Crystal, Symmetry, System, Theory, min. optical phonon freq. at Γ (imag. as negative) [1/cm]
TaSe2, R-3m, [1-100]–[11-20] shear strain: +2.25%, r2SCAN+D3(BJ), 150.1